SiFCH3 on Si-terminated CoSi2(111)
functional: rev-vdW-DF2
minimum adsorbate–surface Si–Co distance: 2.23 Å
shortest Si(adsorbate)–Si(surface) bond length: 2.40 Å
d(C–H) in the adsorbate: 1.10 Å
d(C–Si) in the adsorbate: 1.87 Å
d(Si–F) in the adsorbate: 1.63 Å